Q: What does RPBE//rev-vdW-DF2 give for the reaction SiH2I2* → SiH2I* + I* on Si-terminated PtSi(011) (axes b < a < c) precovered with 4.4 PF3 per nm² (1.58 nm² cell) (remark: the layer has a lower arrangement that the search missed; the surface itself rearranges; the layer rearranges into a higher form than its reference, and a lower one may exist; the search may have missed a lower arrangement of the layer; any barrier to entering the layer is left out)?
A: The energy of the transition state relative to the gas-phase reactant is 2.03 eV.

Task: estimate the RPBE//rev-vdW-DF2 result for the reaction C₂H₂* → 2 CH* on Si-terminated Mo₃Si(110) precovered with 11.8 N per nm² (1.35 nm² cell) (remark: the layer has a lower arrangement that the search missed; the surface itself rearranges; the layer rearranges into a lower form than its reference; may include a further rebuilding of the surface; any barrier to entering the layer is left out).
Answer: energy of the transition state relative to the gas-phase reactant -0.42 eV

Q: What does RPBE//rev-vdW-DF2 give for the reaction SiF3CH3* → CH3* + SiF3* on Co/Si-terminated CoSi2(110) (remark: DFT didn't follow the whole path)?
A: The energy of the transition state relative to the gas-phase reactant is 1.55 eV.

Q: What does RPBE//rev-vdW-DF2 give for the reaction Rh(Me-amd)(CO)2* → Rh(CO)2* + Me-amd* on Rh(111) precovered with 23.5 B per nm² (1.57 nm² cell, Me-amd: N,N'-dimethylacetamidinate) (remark: the layer has a lower arrangement that the search missed; the surface itself rearranges; the search may have missed a lower arrangement of the layer; DFT didn't follow the whole path; the top lies below the separated reactants or products)?
A: The energy of the transition state relative to the gas-phase reactant is 0.01 eV.

Q: What does r²SCAN+rVV10//rev-vdW-DF2 give for the reaction (CH3)2NNH2* → CH3N(CH2)NH2* + H* on Mo(110) precovered with 5.3 I per nm² (1.12 nm² cell) (remark: the same calculation in rev-vdW-DF2 missed its lab check on clean surfaces' barriers; the barrier may be too high, as the path starts above the reactants' lowest state; any barrier to entering the layer is left out)?
A: The energy of the transition state relative to the gas-phase reactant is -0.19 eV.

Task: estimate the rev-vdW-DF2 result for the fragmentation of surface-bound Al(C₂H₅)₃ into Al(C₂H₅)₂ and C₂H₅ adsorbates on Al-terminated Al₃Ti(110) after preadsorption of 7.1 × 10¹⁴ Br atoms/cm² (1.4 nm² cell) (remark: this method missed its lab check on clean surfaces' barriers; the layer has a lower arrangement that the search missed; the surface itself rearranges; the search may have missed a lower arrangement of the layer; may include a further rebuilding of the surface; only an estimate, as no saddle converged).
Answer: energy of the transition state relative to the gas-phase reactant 0.65 eV

Task: estimate the r²SCAN+rVV10//rev-vdW-DF2 result for hydrogen loss from adsorbed CH₃CH(CH₃)OH (CH₃CH(CH₃)OH* → CH₃C(CH₃)OH* + H*) on the Ir(111) slab carrying 1.9 preadsorbed C5H4Me groups per nm² (1.61 nm² cell) (remark: the same calculation in rev-vdW-DF2 missed its lab check on clean surfaces' barriers; any barrier to entering the layer is left out).
Answer: energy of the transition state relative to the gas-phase reactant -0.09 eV

Q: What does optB88-vdW//rev-vdW-DF2 give for adsorbed CH₃OH splitting into adsorbed CH₃ and OH on Ru(101̄5) predosed with 1.8 (EtCp) per nm² (1.69 nm² cell) (remark: the same calculation in rev-vdW-DF2 missed its lab check on clean surfaces' barriers; any barrier to entering the layer is left out; only an estimate, as no saddle converged)?
A: The energy of the transition state relative to the gas-phase reactant is -0.36 eV.

Q: What does r²SCAN+rVV10//rev-vdW-DF2 give for Si₃H₈(ads) → SiH₃SiH₂SiH₂(ads) + H(ads) on MoSi₂(112) (tetragonal, Si termination, F precoverage 14.5 nm⁻²) (1.24 nm² cell) (remark: the same calculation in rev-vdW-DF2 missed its lab check on clean surfaces' barriers; the layer has a lower arrangement that the search missed; the barrier may be far too high, as the path may not begin at the reactant's lowest pose; the surface itself rearranges; counts from the reactant's rearranged layer; the top may be too high, as its layer is in a higher form than the reactant's; may include a further rebuilding of the surface)?
A: The energy of the transition state relative to the gas-phase reactant is 1.02 eV and the energy of the transition state less that on the clean surface, both relative to the gas is 1.22 eV.

Task: estimate the rev-vdW-DF2 result for the reaction Al(CH3)2Cl* → Al(CH3)Cl* + CH3* on Al/Sc-terminated Al3Sc(111) precovered with 5.2 I per nm² (1.16 nm² cell) (remark: this method missed its lab check on clean surfaces' barriers; the layer rearranges into a higher form than its reference, and a lower one may exist; any barrier to entering the layer is left out).
Answer: energy of the transition state relative to the gas-phase reactant -0.13 eV

Task: estimate the optB88-vdW//rev-vdW-DF2 result for SiH₂I₂* dissociation to SiHI₂* and H* on the Ni/Si-terminated NiSi(111) surface at a preadsorbed I coverage of 5.2 nm⁻² (1.16 nm² cell) (remark: the same calculation in rev-vdW-DF2 missed its lab check on clean surfaces' barriers; the layer rearranges into a higher form than its reference, and a lower one may exist).
Answer: energy of the transition state relative to the gas-phase reactant 0.34 eV

Q: What does rev-vdW-DF2 give for the elementary step SiH₃N(CH₃)₂* → N(CH₃)₂* + SiH₃* on the Si-terminated C54-TiSi₂(111) slab bearing 1.7 C₆H₆ species per nm² (1.82 nm² cell) (remark: this method missed its lab check on clean surfaces' barriers; the barrier may be too high, as the path starts above the reactants' lowest state; any barrier to entering the layer is left out)?
A: The energy of the transition state relative to the gas-phase reactant is -0.70 eV.

Task: estimate the RPBE//rev-vdW-DF2 result for the formation of AlI₂* and I* from AlI₃* on the Al/Ni-terminated NiAl(110) slab with CH₂CHCH₂ preadsorbed at a surface density of 3.2 nm⁻² (0.94 nm² cell) (remark: the surface itself rearranges).
Answer: energy of the transition state relative to the gas-phase reactant 0.76 eV

Task: estimate the rev-vdW-DF2 result for the reaction Al(CH3CH(CH2)CH3)3* → Al(CH3CH(CH2)CH3)2* + CH3CH(CH2)CH3* on Al-terminated θ-CuAl2(001) precovered with 1.6 acac per nm² (1.83 nm² cell, acac: acetylacetonate) (remark: this method missed its lab check on clean surfaces' barriers; any barrier to entering the layer is left out; only an estimate, as no saddle converged).
Answer: energy of the transition state relative to the gas-phase reactant -0.59 eV

Task: estimate the r²SCAN+rVV10//rev-vdW-DF2 result for the reaction Ru(Me-amd)2(CO)2* → Ru(Me-amd)2(CO)* + CO* on Al-terminated RuAl(100) precovered with 1.9 Me-amd per nm² (1.61 nm² cell, Me-amd: N,N'-dimethylacetamidinate) (remark: the same calculation in rev-vdW-DF2 missed its lab check on clean surfaces' barriers; any barrier to entering the layer is left out; DFT didn't follow the whole path).
Answer: energy of the transition state relative to the gas-phase reactant -1.34 eV

Task: estimate the rev-vdW-DF2 result for NbCl₅* → NbCl₄* + Cl* on Si-terminated NbSi₂(101̄2) with 7.8 Cl nm⁻² preadsorbed (1.53 nm² cell) (remark: this method missed its lab check on clean surfaces' barriers; the layer has a lower arrangement that the search missed; the saddle has no imaginary mode on a rigid slab; the surface itself rearranges; the layer rearranges into a higher form than its reference, and a lower one may exist).
Answer: energy of the transition state relative to the gas-phase reactant 1.90 eV